C4 Cu1 Ga1 P4 (P4̄3m) by LDA → static dielectric constant ε_0 4.4
ordered KAgCdSe₁.₅S₀.₅ (P1) by vdW-DF3-opt2 (remark: doubtful: it includes the strain energy of another functional's geometry) → enthalpy of formation -0.65 eV atom⁻¹
Al1 H3 K3 Sb3 Sc2 (R3) by r2SCAN (remark: without LO-TO splitting) → highest optical phonon frequency at Γ 1597 cm-1
ordered Mg₀.₃₇₅Cd₀.₆₂₅S (R3m) by AM05 (remark: doubtful: it includes the strain energy of another functional's geometry) → enthalpy of formation -0.86 eV atom⁻¹